crystal  system  method  remark  result
Cu(111) (clean surface)  TiI4 adsorbed on a full inhibitor layer of butanethiol (bound by BuSH → C4H9S* + ½ H2; 6.1 per nm²), less one molecule per cell,, 1.48 nm² cell  transition-state theory on rev-vdW-DF2//r²SCAN+rVV10  not checked against measurements; with estimated vibrations  Arrhenius activation energy for molecular desorption (400 °C) 0.63 eV; 250 °C rate constant for desorption as the intact molecule, as log10(k/s⁻¹) 11.3; 400 °C rate constant for desorption as the intact molecule, as log10(k/s⁻¹) 12.7
a-Si₃N₄ surface bearing 4.3 NH₂ groups and 4.3 NH groups per nm²  reaction N-H* + Hf(NMe2)4 → N-Hf(NMe2)3* + HNMe2 (Hf(NMe2)4 = tetrakis(dimethylamido)hafnium) at a full inhibitor layer of phenol (bound by phenol → C6H5O* + H*; 1.7 per nm²), less one molecule per cell,, 1.16 nm² cell, gas at 10 Pa  transition-state theory on HSE06-D3(BJ)//r²SCAN+rVV10  not checked against measurements; its edge-sharing tetrahedra may be unusually reactive; one patch of a glass that a learned potential made; the slab has a lower form; with estimated vibrations  log10 of the net turnover frequency in s⁻¹ at 150 °C, neglecting competing reactions 3.8; log10 of the net turnover frequency in s⁻¹ at 250 °C, neglecting competing reactions 2.1; log10 of the net turnover frequency in s⁻¹ at 350 °C, neglecting competing reactions 0.8